Computed values

PW91 predicts that monoclinic Sn2Ge4SeSTe4 (space group Pm, No. 6) (remark: doubtful: it includes the strain energy of another functional's geometry) has a mixing enthalpy with respect to P3m1 SnGe2SeTe2 and P3m1 SnGe2STe2 of 0.291 meV per atom.